Computed values

According to r²SCAN, CaMnB4 (space group Pbam) has a formation energy from the elements of -0.44 eV/atom.
According to r²SCAN, tetragonal Zr2P3S (space group P4mm, No. 99) has a formation energy from the elements of -1.24 eV/atom.
At the r2SCAN+rVV10 level, C12H10CuN12 (space group P-1) shows a formation energy from the elements of 0.07 eV/atom.
According to r²SCAN, tetragonal CoPd2Ag (space group P4/mmm, No. 123) has a formation energy from the elements of -0.01 eV/atom.
At the r²SCAN level, TiNb2Pt (space group Ama2) shows a formation energy from the elements of -0.58 eV/atom.
At the r²SCAN level, tetragonal SrPd3Si (space group P4/nmm, No. 129) shows a formation energy from the elements of -0.72 eV/atom.
At the r²SCAN level, tetragonal SrBi2O4 (space group I4_1, No. 80) shows a formation energy from the elements of -1.74 eV/atom.
According to r²SCAN, tetragonal Ti3Fe4Zn (space group P4/mmm, No. 123) has a formation energy from the elements of -0.12 eV/atom.
According to r²SCAN, orthorhombic Y2AgZn3 (space group Fmmm, No. 69) has a formation energy from the elements of -0.39 eV/atom.
At the r2SCAN+rVV10 level, Tl2AgU2S6 (space group C2/m) shows a formation energy from the elements of -1.13 eV/atom.
At the r²SCAN level, rhombohedral Rb2TaPo3O12 (space group R-3m, No. 166) shows a formation energy from the elements of -1.43 eV/atom.
According to r²SCAN, Rb3AgPb2F9 (space group P-3m1) has a formation energy from the elements of -2.44 eV/atom.
According to r2SCAN+U+rVV10, RbPbCo2Cl8 (space group R-3) has a formation energy from the elements of -1.19 eV/atom.
According to r2SCAN+rVV10, Rb2InNpBr6 (space group P21/c) has a formation energy from the elements of -1.71 eV/atom.
At the r2SCAN+U level, trigonal Ba3UZr2O9 (space group P-3m1, No. 164) shows a formation energy from the elements of -3.58 eV/atom.
According to r2SCAN+rVV10, tetragonal LaIrIn2Bi (space group P4/mmm, No. 123) has a formation energy from the elements of -0.54 eV/atom.
According to r²SCAN, hexagonal cobaltous sulfide (space group P6_3/m, No. 176) has a formation energy from the elements of -0.38 eV/atom. Experimentally, CoS (P63/mmc) has a formation enthalpy of -82.8 kJ/mol.
At the r²SCAN level, orthorhombic Sc5Rh6Sn (space group Immm, No. 71) shows a formation energy from the elements of -1.02 eV/atom.
According to r²SCAN, tetragonal La5Sc4Sn4 (space group I4/m, No. 87) has a formation energy from the elements of -0.68 eV/atom.
At the r²SCAN level, tetragonal CrCoPt2 (space group P4/mmm, No. 123) shows a formation energy from the elements of -0.28 eV/atom.
At the r²SCAN level, CaAgAu (space group Imm2) shows a formation energy from the elements of -0.55 eV/atom.
At the r2SCAN+rVV10 level, monoclinic Cs6Br2ClF3 (space group C2/m, No. 12) shows a formation energy from the elements of -2.48 eV/atom.
At the r²SCAN level, orthorhombic La2Ta3O8S2 (space group Pnnm, No. 58) shows a formation energy from the elements of -3.10 eV/atom.
According to r2SCAN+rVV10, trigonal Rb2SnSb2Se6 (space group P-3, No. 147) has a formation energy from the elements of -0.72 eV/atom.